bare Pt(111), bis(acetylacetonato)dicarbonylruthenium adsorbed, 1.67 nm² cell / r2SCAN+rVV10 (remark: the adsorbed molecule has a nearly broken bond) / minimum C(molecule)–Pt(surface) distance: 2.00 angstrom / minimum Ru(molecule)–Pt(surface) distance: 2.62 angstrom / minimum O(molecule)–Pt(surface) distance: 2.14 angstrom / adsorption-induced elongation of the molecule's longest-stretched Ru-O bond: 115 % / sum of the Bader net atomic charges over the adsorbed molecule: 0.01 e